Simulation summary

Ti4PtLi (P4/mmm) by PBEsol → K_0 75 GPa